orthorhombic intermetallic CaRhBi (space group Pnma)
functional: r2SCAN meta-GGA
maximum ρλ over the transport axes: 25.6 ×10⁻¹⁶ Ω m²

triclinic Am1 O5 Te1 (space group P-1)
functional: r2SCAN meta-GGA
⟨V<sub>Bader</sub>⟩(Am): 15.7 Å^3
⟨V<sub>Bader</sub>⟩(Te): 8.5 Å^3
⟨V<sub>Bader</sub>⟩(O): 14.4 Å^3

trigonal barium strontium oxide BaSr<sub>2</sub>O<sub>3</sub> (space group P-3m1)
functional: r2SCAN meta-GGA
linear pressure coefficient of E<sub>g</sub>: -18.4 meV/GPa
calculated band gap volume deformation potential: 1.59 eV
calculated direct band gap deformation potential ∂E<sub>g</sub>,dir/∂ln V: 1.59 eV
bulk modulus of elasticity: 86.4 GPa

triclinic C<sub>14</sub>H<sub>28</sub>Eu<sub>2</sub>N<sub>4</sub>O<sub>24</sub> (space group P-1)
functional: r2SCAN+rVV10 shifted to the HSE06 gap
long-wavelength limit of the optical refractive index n<sub>∞</sub>: 1.62
electronic part of the relative permittivity (ε<sub>el</sub>): 2.63
n at 589 nm: 1.65
long-wavelength refractive-index anisotropy: 0.126
double refraction for 589 nm light: 0.134
Abbe number V<sub>d</sub>: 29